Simulation summary

- ordered Hf0.5Zr0.5O2 in Pc, no. 7, Ta at the Hf position, polar orthorhombic phase, Hf and Zr in alternate (001) planes, charge 0, spin 1/2, about C1 symmetry, nucleus: Ta with 7 O at 2.03 to 2.27 Å, part of the defect and with the most spin: DFT-HSE06 (remark: transition-metal guests' couplings missed their lab check; much of the isotropic part may be the PAW potential's error; the PAW potential made test molecules' isotropic parts too large; the orbital term is left out, and may be large; the isotropic part lacks core polarization; in a test radical the isotropic part was over 25% off the all-electron value) A(¹⁸¹Ta) principal component (smallest in magnitude) -354 MHz, ¹⁸¹Ta principal hyperfine constant of second-largest magnitude -427 MHz, largest-magnitude principal value of A(¹⁸¹Ta) -619 MHz